Compound  Symmetry  System  Theory  Remark  net spin moment [μ_B/atom]
tetragonal PtCoNi6  P4/mmm, no. 123  -  SCAN  -  0.87
trigonal VSnS3Se  P3m1, no. 156  -  DFT (PBEsol)  -  0.18
brownmillerite Ca2MnAlO5  -  -  r2SCAN meta-GGA  -  0.44
tetragonal Mg2Mn2N  P4/mmm, no. 123  -  DFT-LDA  not the ground state  1.02
trigonal VPtS4  P-3m1, no. 164  -  DFT (PBEsol)  -  0.18
L12 Fe3Ga  -  under uniaxial strain of +1.5% in the [001] direction  DFT (PBEsol)  -  1.74
rhombohedral FePt2Ni4  R-3m, no. 166  (0001) biaxial strain, ε = -2.4%  r2SCAN meta-GGA  -  0.97
tetragonal BaCo2F8  I4/mmm, no. 139  -  r2SCAN meta-GGA  -  0.00
rhombohedral Sr2ScRuO6  R-3, no. 148  same cell size and shape as Sr2LaRuO6  AM05  -  0.30
rhombohedral Sc2RuBiO6  R3, no. 146  (0001) biaxial strain, ε = -1.5%  DFT (PBEsol)  doubtful: the smearing may have much effect on the result  0.10
orthorhombic Fe3Co3Pt2  Pmmm, no. 47  -  rSCAN  -  1.88
orthorhombic FePtNi2  Pmmm, no. 47  (001) biaxial strain, ε = +1.6%  WC  -  1.09